OsSi (Pm-3m) by PBEsol on rescaled r2SCAN geometries (remark: not checked against measurements) → bulk Sharvin conductance per unit area in the [100] direction at 300 K 0.445 ×10¹⁵ S/m²
HfSi2 (Cmcm) by PBEsol + non-self-consistent spin-orbit coupling on rescaled r2SCAN geometries (remark: not checked against measurements) → bulk Sharvin conductance per unit area in the [100] direction at 300 K 0.369 ×10¹⁵ S/m²
Ta2N (P-3m1) by r2SCAN meta-GGA (remark: not checked against measurements) → bulk Sharvin conductance per unit area in the [1-100] direction at 300 K 0.706 ×10¹⁵ S/m²
Ta2Si (I4/mcm) by PBEsol + non-self-consistent spin-orbit coupling on rescaled r2SCAN geometries (remark: not checked against measurements) → bulk Sharvin conductance per unit area in the [110] direction at 300 K 0.260 ×10¹⁵ S/m²
Ni2Al3 (P-3m1) by r2SCAN meta-GGA (remark: not checked against measurements) → bulk Sharvin conductance per unit area in the [0001] direction at 300 K 0.427 ×10¹⁵ S/m²
Al3Hf (I4/mmm), D022 structure by r2SCAN meta-GGA (remark: not checked against measurements) → bulk Sharvin conductance per unit area in the [110] direction at 300 K 0.465 ×10¹⁵ S/m²
Al2Sc (Fd-3m) by PBEsol on rescaled r2SCAN geometries (remark: not checked against measurements) → bulk Sharvin conductance per unit area in the [01-1] direction at 300 K 0.545 ×10¹⁵ S/m²